Calculated properties

crystal & symmetry & case & experiment & functional & remark & result \\
\hline
WMo2 & Fmmm & +1% uniaxial strain parallel to [001] & - & r2SCAN meta-GGA & - & DOS within ~0.2 eV of E_F 0.485 states/eV per atom; average Fermi velocity 8.246 10⁵ m/s \\
InTe & P-6m2 & +1.5% biaxial strain in the (0001) plane & - & PBE+D4 & without LO-TO splitting & highest-frequency Γ mode without LO–TO splitting 197 cm⁻¹ \\
ordered Mg0.5Zn0.5Se & P4/mmm & - & - & DFT (PBE) & - & c44 37.44 GPa; Poisson's ratio ν_H in the Hill approximation 0.264; polycrystalline longitudinal elastic wave velocity v_l 4.707 km/s; aggregate shear-wave velocity V_S 2.667 km/s; θ_D^el 324.4 K \\
barium aluminum tantalate & Fm-3m & - & - & DFT (PBEsol) & - & unit-cell parameter a 7.966 Å; D_calc 7.602 g/cc; mean nearest-neighbour distance 2.146 Å \\
gallium sesquisulfide & P61 & at 2 GPa & Ga2S3 (Cc) at ambient pressure: band gap = 2.8 eV & PBE0@PBE & - & computed minimum direct band gap 4.245 eV \\
AuYTe2 & R3m & - & - & PW91 & - & formation energy per atom -0.77 eV/atom \\
Na2Cu2TeO6 & C2/m & - & - & r2SCAN+rVV10 & doubtful & hole effective mass (harmonic mean over directions) 3.594 m₀ \\
ordered Cd0.5Zn0.5F2 & I41/a & - & - & DFT (PBE) & - & volume per atom 13.2 Å^3/atom \\
Cs3TaNb2O9 & P4mm & - & - & DFT-LDA & - & formation energy per atom -2.93 eV/atom \\
Ca2H2ClBr & P4mm & biaxial ε_∥ = -3%, (001) plane & - & PBE+D3(BJ) & - & ε(0) 7.9 \\
ordered W0.25Mo0.75S2 & P-6m2 & biaxial ε_∥ = -1.6%, (0001) plane & - & optB88-vdW & - & computed band gap E_g 0.93 eV \\
nickel monosilicide & Pmmn & +1.2% uniaxial strain parallel to [010] & - & r2SCAN meta-GGA & - & minimum optical phonon frequency ω_min at the Γ point (imaginary modes negative) 178.3 cm⁻¹ \\
lead(II) telluride & - & free-standing 2D crystal & - & DFT (PBE) & without LO-TO splitting & highest-frequency Γ mode without LO–TO splitting 140 cm⁻¹ \\
CrMn2GaN & P4/mmm & -2% biaxial strain in the (001) plane & - & DFT-LDA & - & computed band gap E_g 0.00 eV \\
PX-phase PTO & - & +1.5% biaxial strain parallel to (001), zero out-of-plane strain & - & DFT (PBE) & - & hole effective mass (harmonic mean over directions) 1.179 m₀; ΔE vs. the undeformed cell 1.503 meV atom⁻¹; ⟨σ_∥⟩ (tension positive) 1.344 GPa \\
Ni5Ge3 & C2/c & -3% biaxial strain parallel to (100), zero out-of-plane strain & - & DFT (PBE) & - & DOS within ~0.4 eV of E_F 0.540 states/eV per atom; ΔE vs. the undeformed cell 27.03 meV atom⁻¹; ⟨σ_∥⟩ (tension positive) -12.87 GPa \\
CaSi2 & I41/amd & - & - & TPSS & doubtful: it includes the strain energy of another functional's geometry & total-energy difference E − E_R-3m 30.95 meV atom⁻¹ \\
Ir4GeSi3 & Pm & - & - & r2SCAN meta-GGA & - & DOS within ~0.2 eV of E_F 0.419 states/eV per atom \\
ordered Sn0.5Ge0.5O & P4mm & - & - & DFT-LDA & - & volume per atom 14.9 Å^3/atom \\
ordered W0.5Mo0.5Ge0.5Si1.5 & Pm & - & - & PET-MAD-S 1.6 (machine-learned potential) & - & polycrystalline shear modulus in the Voigt-Reuss-Hill approximation 168.8 GPa; modulus of elasticity (Hill average) 389.8 GPa \\
ordered In0.5Ga0.5S0.5Te0.5 & Fmmm & at 1 GPa & - & DFT (PBEsol) & - & volume per atom 24.5 Å^3/atom \\
Sr3CdFe2O6 & C2/m & - & - & DFT (PBE) & - & unit-cell parameter a 9.023 Å; cell length b 5.791 Å; c-axis lattice parameter 6.762 Å; D_calc 5.549 g/cc; mean nearest-neighbour distance 2.135 Å; conventional-cell β 99.10 degrees \\
Cu6SeTe5 & Cm & - & - & WC & - & DOS within ~0.4 eV of E_F 0.384 states/eV per atom \\
K2CoPdF6 & P4/mmm & on the lattice of K2CoNiF6 & - & WC & doubtful: a missing or small moment may come from starting with too little spin, or none & DOS within ~0.2 eV of E_F 0.588 states/eV per atom; spin polarization around the Fermi energy -76.80 % \\
Hf2TiRuN4 & Pmmm & at 2 GPa & - & DFT (PBE) & - & unit-cell parameter a 3.156 Å; cell length b 4.434 Å; c-axis lattice parameter 6.155 Å; D_calc 10.84 g/cc; mean nearest-neighbour distance 2.181 Å; shortest Hf–X distance (X in the first shell) 2.181 Å \\
ZrSi4C5 & R3m & - & - & PET-OMat-S (machine-learned potential) & - & c11 374.8 GPa; c12 79.63 GPa; c13 71.81 GPa; c33 421.8 GPa; c44 -116.6 GPa \\
Na3AsSe4 & I-43m & same cell size and shape as Na3PSe4 & - & DFT (PBEsol) & - & minimum optical phonon frequency ω_min at the Γ point (imaginary modes negative) 54.60 cm⁻¹ \\
FeTi2S2Se2 & C2/m & at 5 GPa & - & DFT (PBEsol) & - & unit-cell parameter a 12.28 Å; cell length b 3.319 Å; c-axis lattice parameter 5.724 Å; D_calc 5.904 g/cc; mean nearest-neighbour distance 2.317 Å; shortest Se–X distance (X in the first shell) 2.339 Å \\
Hg2CrO4 & C2/c & same cell size and shape as Hg2MoO4 & - & DFT (PBEsol) & - & electron effective mass m* 0.60 m₀ \\
CdZnS2 & P-4m2 & +2.25% biaxial strain in the (001) plane & - & HSE06@PBE & - & computed band gap E_g 2.51 eV \\
TiSi2C3 & P63mc & - & - & GLLB-SC & - & hole effective mass (harmonic mean over directions) 0.758 m₀ \\
ordered Mg0.375Zn0.625O & Cm & - & - & DFT (PBEsol) & - & hole effective mass (harmonic mean over directions) 0.703 m₀ \\